Calculated properties

Mn3AuN (P-4m2) (under biaxial strain of -1.5% in the (110) plane) was studied in r2SCAN meta-GGA, where its electronic density of states near the Fermi level (within about 0.4 eV) equals 0.419 states/eV per atom, its maximum local spin moment equals 3.788 μB, its strain energy Es equals 4.959 meV per atom and its mean in-plane stress (negative in compression) equals -3.910 GPa. Within optPBE-vdW, La5Nb2O12 (C2/m) (remark: doubtful: the cell may not be fully relaxed) is found to have an electronic density of states near the Fermi level (within about 0.4 eV) of 0.111 states/eV per atom. Within r2SCAN meta-GGA, Zr12Al5GaN6 (P-62m) is found to have an electronic density of states near the Fermi level (within about 0.4 eV) of 0.365 states/eV per atom. SrBaHfVO6 (F-43m) (opposite spins on successive (001) layers) was studied in DFT (PBEsol), where its electronic density of states near the Fermi level (within about 0.4 eV) equals 0.362 states/eV per atom, its maximum local spin moment equals 0.622 μB and its total energy referenced to the ferromagnetically initialised calculation equals 47.42 meV per V atom.